Simulation summary

Q: What does r2SCAN ΔSCF on r2SCAN+rVV10 geometries give for an O atom (bonded to N, and to Mo of the surface) of intact adsorbed NO on Mo(110) surface with a 1/2 ML (2×1) oxygen overlayer in threefold sites (0.89 nm⁻² coverage) (remark: a bond of the surface opens)?
A: The core-level O 1s binding energy (from the Fermi level, calibrated to one measured line) is 530.93 eV.

Task: estimate the GGA-PBEsol result for Sc-doped layered hexagonal GaN (16.7% of cation sites, layers held flat) (Ga40Sc8N48 SQS supercell, one configuration, coherent with wurtzite (0001) at -3% biaxial strain) (remark: not checked against measurements).
Answer: lattice constant a 3.141 Å and lattice constant c 5.788 Å

Task: estimate the rev-vdW-DF2//r2SCAN+rVV10 result for the reaction SiHCl3(g) → SiHCl2* + Cl* (dissociative adsorption) at the two atoms of one dimer (bare Si and bare Si) on Si(001) 2×1 surface, H-terminated away from the reaction site, with one P atom immediately beneath the site (periodic surface cell, 2.36 nm²) (remark: not checked against measurements).
Answer: adsorption energy before reaction (negative if bound) -0.39 eV and reaction energy (from the separated reactants to the product) -1.46 eV

Task: estimate the HSE result for a Ga_Zn-V_O pair in GaInO4Zn (P2/m) (cation-ordered model, O sublattice site surrounded by 3 In + 1 Zn at 2.12 Å on average, spin moment 1 μB at charge +2 and 0 μB at charge +1, higher-energy local minimum at charge +1) (remark: one charge is never the lowest (negative U); the pair isn't bound at some charges; such values missed their lab check).
Answer: relaxation energy (charge +2, from the geometry of charge +1) 1.51 eV and relaxation energy (charge +1, from the geometry of charge +2) 0.99 eV

Task: estimate the r2SCAN with semicore states result for an In atom (bonded to 6 O at 2.12 to 2.32 Å) in amorphous multicomponent oxide with In, Ga and Zn cations in a mole ratio of 4:1:1 (defect-free quenched configuration #4) (remark: such values missed their lab check, which had only other elements; a learned potential made the glass).
Answer: quadrupole coupling C_Q of ¹¹⁵In 244 MHz

Task: estimate the transition-state theory on rev-vdW-DF2//r2SCAN+rVV10 result for the reaction N-H* + AlMe2(OiPr) → N-AlMe2* + iPrOH (first ligand exchange) on (0001) surface of β-Si3N4 covered with NH2 (6.0 nm⁻²) and NH (6.0 nm⁻²) (slab area 1.50 nm² per cell) (remark: r2SCAN+rVV10 missed its lab check on barriers; the products lie above the transition state).
Answer: log10 of the rate constant of crossing the barrier in s⁻¹ (from the adsorbed state, 100 °C) 0.2, log10 of the rate constant of crossing the barrier in s⁻¹ (from the adsorbed state, 200 °C) 2.9, log10 of the rate constant of crossing the barrier in s⁻¹ (from the adsorbed state, 300 °C) 4.6 and log10 of the rate constant of crossing the barrier in s⁻¹ (from the adsorbed state, 400 °C) 5.8

Task: estimate the optB88-vdW//rev-vdW-DF2 result for the reaction Ni(Me-amd)* → Ni* + Me-amd* on Al/Ni-terminated NiAl(110) precovered with 5.3 Al(CH3) per nm² (0.94 nm² cell, Me-amd: N,N'-dimethylacetamidinate) (remark: this method puts whole depositions too far uphill; an adsorbed state may be short-lived).
Answer: reaction energy (each species adsorbed separately) -0.60 eV

Q: What does r²SCAN give for yttrium-doped Hf0.5Zr0.5O2, antipolar orthorhombic phase (Pbca), 6.25% of cation sites doped, 1.56% of oxygen sites vacant as compensation (polar-phase (001) in-plane lattice, ε∥ = -2%, this phase in its lowest-energy epitaxial orientation, single quasirandom Hf15Zr15Y2O63 supercell) (remark: not checked against measurements)?
A: The computed band gap (counting any defect levels) is 4.05 eV.

Q: What does GGA-PBEsol give for Si vacancy in TiSi2 (Cmcm) (remark: the same calculation in r2SCAN missed its lab check on diffusion in compounds)?
A: The activation energy of diffusion, formation plus migration (along c, stoichiometric crystal at 300 °C) is 1.32 eV.

Task: estimate the r2SCAN+rVV10 result for layered hexagonal (held flat) AlN with Gd on 8.33% of the cation sites (clamped to the wurtzite phase's (0001) plane at +3% biaxial strain, one quasi-random Al44Gd4N48 cell).
Answer: volume per cation site 20.25 Å³, c/a ratio 1.345 and mean in-plane stress (positive if tensile) -12.1 GPa

Q: What does r2SCAN+rVV10 give for the reaction [C6H5O]* + MoO2Cl2 → Cl* + [C6H5O]MoO2Cl at a full inhibitor layer of phenol (bound by phenol + OH* → C6H5O* + H2O; 3.6 per nm²), less one molecule per cell, on amorphous Al2O3 with 7.2 OH/nm² (simulation cell cross-section 1.11 nm²) (remark: not checked against measurements; one patch of a glass that a learned potential made; the slab has a lower form)?
A: The reaction energy (from the separated reactants to the adsorbed products) is -0.64 eV and the reaction energy (from the separated reactants to the separated products) is 0.56 eV.

Q: What does transition-state theory on r2SCAN+rVV10 (no better than guessing on published processes) give for the initial uptake of MoCl5 with no inhibitor on wurtzite CoO(0001) with 5.7 bridging OH per nm² (a model of cobalt's native oxide) versus amorphous SiO2 with 4.1 OH per nm² (precursor pressure at the surface 10 Pa) (remark: this method missed its lab check on sticking probabilities; first steps on ideal surfaces, not a film's selectivity; one patch of a glass that a learned potential made; the slab has a lower form; this approach missed its lab check on selectivity; uptake on SiO2 may be too low; uptake on oxidised Co may be too high)?
A: The log10 of the uptake rate on oxidised Co over that on SiO2 (250 °C) is 1.0, the log10 of the uptake rate on oxidised Co over that on SiO2 (400 °C) is 1.8 and the log10 of the uptake rate on oxidised Co over that on SiO2 (550 °C) is 2.2.

Task: estimate the HSE06 on r2SCAN+rVV10 geometries result for polar orthorhombic (Pca21) ZrO2 with Lu on 6.25% of the cation sites and compensating vacancies on 1.56% of the O sites ((111) film at -2% biaxial strain, one quasi-random Zr30Lu2O63 cell) (remark: not checked against measurements).
Answer: computed band gap (counting any defect levels) 4.81 eV

Task: estimate the transition-state theory on rev-vdW-DF2//r2SCAN+rVV10 (no better than guessing on published processes) result for the initial uptake of bis(ethylcyclopentadienyl)ruthenium after the inhibitor butylphosphonic acid (100 Pa; a full layer wherever it stays) on bare Ru(0001) versus methylated amorphous SiO2 (SiOCH model) with 2.8 Si-CH3 per nm² and 1.4 OH per nm² (precursor pressure at the surface 10 Pa) (remark: this method missed its lab check on sticking probabilities; first steps on ideal surfaces, not a film's selectivity; one patch of a glass that a learned potential made; the slab may have a lower form; this approach missed its lab check on selectivity; uptake on Ru(0001) may be too low).
Answer: log10 of the uptake rate on Ru(0001) over that on SiOCH (150 °C) -68.2 and log10 of the uptake rate on Ru(0001) over that on SiOCH (250 °C) -55.5

Task: estimate the HSE result for HfRh3 (Pm-3m) (remark: not checked against measurements).
Answer: product ρλ of resistivity and mean free path (constant mean free path) 8.06 ×10⁻¹⁶ Ω m²

Task: estimate the r2SCAN+rVV10 result for RuCp2 adsorbed on AlN(0001), with NH2 on three in four of the top Al atoms and NH3 on the rest (molecular adsorbate, areal density 1.00 nm⁻²) (remark: the slab has an unscreened polarization field).
Answer: shortest nonbonded distance from adsorbate H to surface H 2.22 Å